DFT results

We ran r2SCAN meta-GGA on AuAsO4 (space group C2/c) and found that its m_h* (36° from a) is 1.5 m0, its hole eff. mass (36° from ab-plane normal) is 2.9 m0 and its m_h* along b is 14 m0.